Simulation summary

Compound & Symmetry & Case & Method & Remark & Effective Arrhenius activation energy at 300 °C for interstitial diffusion of Zr along [010], defect formation included [eV] \\
\hline
ZrSi & Cmcm & 0.2 at.% Zr-rich & r2SCAN + dilute-defect thermodynamics & this method missed its lab check on diffusion in compounds; a lower path may exist & 7.83 \\